Q: What does GGA-PBEsol give for the (10-10) surface of NiAs-type NiTe (P63/mmc) (3.4 Å film)?
A: The density of states within about 0.2 eV of the Fermi energy is 0.669 states/eV per atom.

Q: What does HSE06+D3(BJ) give for the (010) surface plane of In<sub>3</sub>Al<sub>2</sub>As<sub>4</sub>Sb (No. 8) (thickness t = 8.5 Å)?
A: The E<sub>vac</sub> − E<sub>VBM</sub> is 5.45 eV.

Q: What does LDA give for an atomically thin sheet of dibismuth tritelluride (No. 166) (2 monolayers)?
A: The average electron effective mass is 0.08 mₑ.

Q: What does r²SCAN+rVV10 give for the Si<sub>Al</sub> defect (6-fold site) in aluminum(III) oxide (No. 160) (1 out of 14) (remark: doubtful: it includes the strain energy of another functional's geometry)?
A: The substitutional energy is 5.33 eV.

Task: estimate the AM05 result for the N<sub>O</sub> defect (next to 1 Ta) in barium iron tantalate (No. 123) (16.7% N-doped).
Answer: net magnetic moment of the simulation cell (spin only) 3.528 Bohr magnetons and largest atomic spin magnetic moment 2.716 Bohr magnetons

Q: What does r²SCAN+D3(BJ) give for In<sub>3</sub>Ga<sub>3</sub>S<sub>2</sub>Se<sub>4</sub> (No. 8)?
A: The average electron effective mass is 0.17 mₑ.

Task: estimate the GGA-PBEsol result for the (010) surface of Hf2Zr3N5 (Immm) (4.5 Å film).
Answer: E<sub>vac</sub> − E<sub>F</sub> 2.79 eV

Q: What does GGA-PBE give for Fe<sub>3</sub>Pt<sub>3</sub>Sb<sub>2</sub>As (No. 174)?
A: The average volume per atom is 16.4 Å^3/atom.